DFT results

cubic ordered Si₀.₅Sn₀.₅ (F4̄3m), +2% uniaxial strain along [111], other dimensions held by PBE -> strain energy 3.948 meV/atom, uniaxial tensile stress (negative in compression) 2.240 GPa